Calculated properties

trigonal InAg₂YO₄ (space group P3̄m1), at 600 K; r²SCAN; lattice thermal conductivity: 5.4 W/m·K; isotopically pure lattice thermal conductivity: 5.4 W/m·K; polycrystalline lattice thermal conductivity (100 nm grain size): 4.2 W/m·K; phonon thermal diffusivity: 2.1 mm²/s; volumetric heat capacity at constant volume: 2.51 MJ/(m³ K); heat-capacity-weighted anharmonic linewidth (% of frequency): 5.7
beta-HfNBr (space group R-3m), at 600 K; r²SCAN+rVV10; phonon thermal conductivity along the a axis: 9.1 W/m·K; κL,b: 9.1 W/m·K; lattice thermal conductivity κl in the c direction: 0.78 W/m·K
rhombohedral TbKS₂ (space group R3̄m), at 300 K; r²SCAN+rVV10; lattice thermal conductivity: 5.1 W/m·K; isotopically pure lattice thermal conductivity: 5.2 W/m·K; polycrystalline lattice thermal conductivity (100 nm grain size): 3.6 W/m·K; phonon thermal diffusivity: 3.4 mm²/s; volumetric heat capacity at constant volume: 1.51 MJ/(m³ K); heat-capacity-weighted anharmonic linewidth (% of frequency): 1.4
AgBi2RuO8 (space group Cmmm), at 600 K; r²SCAN (remark: metallic, and in good metals electrons carry most of the heat; the lattice part leaves out scattering by electrons, so may be too high); lattice thermal conductivity: 3.7 W/m·K; isotopically pure lattice thermal conductivity: 3.7 W/m·K; polycrystalline lattice thermal conductivity (100 nm grain size): 3.0 W/m·K; phonon thermal diffusivity: 1.2 mm²/s; volumetric heat capacity at constant volume: 3.01 MJ/(m³ K); heat-capacity-weighted anharmonic linewidth (% of frequency): 6.3